Computed values

Formula  Space group  Case  Functional  Remark  Result
antiperovskite PbLa3C  -  -  r²SCAN+rVV10  -  incompressibility 66 GPa
Ba4HfBi4  P-43n  (100) surface  r²SCAN+rVV10  may be polar  surface energy σ 0.56 J/m^2
PdCd7Ag16Ge8S32  P1  -  HSEsol  -  V/N 22.1 Å3/atom
Ba2SrSi4  P42/mnm  (111) surface  r2SCAN meta-GGA  -  surface energy σ 0.55 J/m^2
Al2BeSiN4  Pna2_1  -  r2SCAN meta-GGA  -  volumetric mass density 3.26 g/cm^3; energy relative to the most stable decomposition products 20 meV atom⁻¹; cohesive energy per atom 5.85 eV/atom
AlOsMoSi2  I4mm  -  r2SCAN meta-GGA  -  incompressibility 221 GPa
Cu31TlO48  R3  -  r²SCAN+U  -  shear modulus G 92 GPa; Young modulus 238 GPa
PrCsTeBr2  Pnma  -  r²SCAN+rVV10  -  ΔHf -1.99 eV/atom
Al4NiCs2Si2  I4/mmm  -  DFT (PBEsol)  -  calculated energy gap 0.00 eV
ordered Hf0.75Ti0.25C  Pm-3m  -  r2SCAN meta-GGA  -  shear modulus G 191 GPa; Young modulus 456 GPa
Cs10Mg7Zn3As10  C222  species: Cs  r²SCAN+rVV10  -  energy to give off solid Cs 1.09 eV per Cs atom; relative mass loss Δm/m0 for the first Cs removal step 19.0 %
Ni5La2P5  I4/mmm  -  r2SCAN meta-GGA  -  V/N 16.0 Å3/atom
GaTlCl6  P2_12_12  -  r²SCAN+rVV10  -  ΔHf -1.12 eV/atom
CoTi3O7  P-1  -  r2SCAN meta-GGA  -  calculated energy gap 1.39 eV
As4S4  C2/c  -  DD-RSH-CAM with spin-orbit coupling  -  calculated Eg^dir − Eg (DD-RSH-CAM) 0.13 eV
WTiC2  P4/mmm  -  r2SCAN meta-GGA  -  volumetric mass density 10.45 g/cm^3; energy relative to the most stable decomposition products 127 meV atom⁻¹; cohesive energy per atom 7.45 eV/atom; electronic density of states at the Fermi level N(EF) 0.36 per eV per atom